Computed values

ZnV7O17 (space group C2/m) / r2SCAN+U / energy of formation -2.31 eV per atom
TlTaO3 (space group Pm-3m) / r2SCAN meta-GGA / energy of formation -2.38 eV per atom
TiSnWO7 (space group P21/c) / r2SCAN+rVV10 / energy of formation -2.48 eV per atom
Ca3Mg5F16 (space group P2/c) / r2SCAN+rVV10 / energy of formation -4.00 eV per atom
Mn9Al (space group P4/nmm) / r2SCAN meta-GGA / energy of formation -0.03 eV per atom
alpha-Pb3V2O8 / r2SCAN meta-GGA / energy of formation -2.08 eV per atom [measured: Pb3V2O8 (P21/c): formation enthalpy = -2374 kJ/mol (298 K)]
Ta2CTe2 (space group P-3c1) / rev-vdW-DF2 / energy of formation -0.49 eV per atom
CrPO4 (space group Imma) / r2SCAN meta-GGA / energy of formation -2.43 eV per atom
Ti2Ga2N (space group P-3m1) / r2SCAN+rVV10 / energy of formation -1.01 eV per atom
Ti2Co2Ga10H (space group I4mm), spin-unpolarized / r2SCAN meta-GGA / energy of formation -0.23 eV per atom
BaIn2SiSe2S4 (space group P31) / HSE06+D3 / energy of formation -1.10 eV per atom
KBa7Sr7Cm(O2)16 (space group P1) / r2SCAN meta-GGA / energy of formation -2.03 eV per atom